Computed values

| Crystal | Symmetry | Method | Average DOS within approximately ±0.4 eV of the Fermi level [states/eV per atom] |
|---|---|---|---|
| NbVW$_2$ | F-43m, no. 216 | PBEsol | 0.838 |
| CaLa$_3$Se$_4$ | Pm-3m, no. 221 | MVS | 0.504 |